DFT results

Calculations on [TiCl3(OH)(H2O)2]⁻ in aqueous solution (octahedral, doublet) with ωB97M-V/SMD//B3LYP-D4 with no outer waters yield a Ti–Cl Wiberg bond index (min) of 0.49, a maximum Ti–Cl bond order (Wiberg) of 0.57, a Ti–OH Wiberg bond index of 0.94, a Ti–Ow Wiberg bond index (min) of 0.24 and a max. WBI(Ti–OH2) of 0.28.